First-principles data

Gd3Pd4Zn4 (0 0 1) surface [Immm, orthorhombic]
functional: DFT (r2SCAN)
surface formation energy: 1.17 J/m2

Cs2WSe4 (1 1 1) surface [Pnma, orthorhombic]
functional: r2SCAN+rVV10
surface formation energy: 0.24 J/m2

Dy4CoCd (1 1 1) surface [F-43m, cubic], NM calculation
functional: DFT (r2SCAN)
surface formation energy: 1.09 J/m2

Cs2PBr5 [I4mm], (100) surface
functional: DFT (r2SCAN)
surface formation energy: 0.12 J/m2

AlIr2O6 [P321], (11-21) surface
functional: DFT (r2SCAN)
surface formation energy: 1.78 J/m2

Sc3Ir2In3 (11-21) surface [P-62m, hexagonal]
functional: DFT (r2SCAN)
surface formation energy: 1.25 J/m2

NdAu3In3 (1 2 1) surface [Pmmn, orthorhombic]
functional: DFT (r2SCAN)
surface formation energy: 0.77 J/m2

Fe4Ni15Rh (0 0 1) surface [P4/mmm, tetragonal]
functional: DFT (r2SCAN)
surface formation energy: 2.40 J/m2

Ca2Pt2Ge (1 0 1) surface [Fdd2, orthorhombic]
functional: DFT (r2SCAN)
surface formation energy: 1.06 J/m2

HfNb6Mo2 (1 1 -2) surface [C2/m, monoclinic]
functional: DFT (r2SCAN)
surface formation energy: 2.49 J/m2

SrRuO4 (1 1 4) surface [I41/a, tetragonal]
functional: DFT (r2SCAN)
remark: perhaps lowered by a distortion
surface formation energy: 0.52 J/m2

MnFe4Ga (01-11) surface [P-3m1, trigonal]
functional: DFT (r2SCAN)
surface formation energy: 2.20 J/m2